We ran a switching path (energies and Berry phases in r2SCAN) on orthorhombic perovskite potassium niobium oxide and found that its intrinsic coercive field is 3.7 MV/cm.
We ran HSEsol on K1 S4 Sn1 Y1 [P-1] and found that its static relative permittivity is 10.5.
When B3 N1 Zr3 [R-3m] (spin-orbit: if heavy) is calculated with r2SCAN, the line resistivity at 8 nm linewidth and 300 K (square cross-section, r2SCAN with any spin-orbit coupling correction) is 47.5 μΩ cm.
When B4 Be1 Na1(061) surface [Cmcm] is calculated with r2SCAN+rVV10, the vacuum work function is 3.80 eV.
When ordered Cd0.5Zn0.5P2 [P41] is calculated with HSEsol, the theoretical bandgap energy is 2.07 eV.
When ordered Mg0.8Cd0.2Zn3Cu3Ag [R-3m] is calculated with r2SCAN, the modulus of rigidity (G) is 33 GPa and the Young's modulus is 89 GPa.
When ThAu2Sn [Fm-3m] is calculated with r2SCAN, the mass density is 13.43 g/cc, the E_compound − E_competing phases is 59 meV atom⁻¹, the atomization energy per atom is 4.67 eV atom⁻¹ and the DOS(EF) is 0.31 per eV per atom.
We ran r2SCAN+rVV10 on sulphur tetrafluoride(301) surface [Fdd2] and found that its surface energy is 0.10 J/m2.
We ran r2SCAN+U on Cs3 Mg3 O16 V1 W3 [R3c] and found that its ΔEf is -2.49 eV atom⁻¹.
We ran r2SCAN+D4, with independent particles on niobium diselenide [R-3m] and found that its imaginary part of the film's refractive index at 248 nm is 2.13 and its film refractive index at 248 nm is 2.80.
When Mg2TaVO6 [R3] (temperature: 300, grain: 50) is calculated with Boltzmann equation in the hybrid HSE06, the mean frequency-normalised phonon linewidth at 300 K from HSE06 Boltzmann transport is 3.20 % and the HSE06 BTE fraction of phonon thermal conductivity arising from intermode tunneling at 300 K is 13.36 %.
We ran r2SCAN on Ge9 Sb3 Ti20 [Pm] and found that its ΔEf is -0.68 eV atom⁻¹.